Ba2ZrPbO6 in No. 123, +1% uniaxial strain along [001] by DFT (PBEsol) (remark: doubtful) → harmonic average of the effective mass of holes over crystal directions 0.853 m0